{"formula": "Pb2ZrTiO6", "sg": "Pmm2", "xc": "HSE06", "formation energy per atom [eV per atom]": -2.44}
{"formula": "ReGeAs", "sg": "P2₁/m", "xc": "r2SCAN", "D_calc [g/cc]": 11.42, "cohesive energy [eV per atom]": 4.81, "DOS at EF [per eV per atom]": 0.12}
{"formula": "YPtSn", "sg": "P6̄2m", "xc": "r2SCAN", "shear elastic modulus [GPa]": 60, "Young's modulus E [GPa]": 153}
{"formula": "RaO", "sg": "P6₃/mmc", "xc": "r2SCAN", "theoretical Eg^dir [eV]": 2.71}
{"formula": "Co₂V₂O₇", "sg": "C2/m", "xc": "r2SCAN+U", "largest local moment [μB]": 2.59, "net magnetization [T]": 0.00, "ferromagnetic stabilization energy relative to the lowest competing magnetic order [meV per magnetic atom]": -2}
{"formula": "Co2Mn3O8", "sg": "R3m", "xc": "r2SCAN+U", "formation energy per atom [eV per atom]": -1.66}
{"formula": "Sr₂CuGe₂O₇", "sg": "C2/c", "xc": "r2SCAN", "D_calc [g/cc]": 4.86, "decomposition energy (negative if stable) [meV/atom]": 56, "cohesive energy [eV per atom]": 5.10}
{"formula": "NaMnVO4", "sg": "Fdd2", "xc": "r2SCAN+U", "formation energy per atom [eV per atom]": -2.29}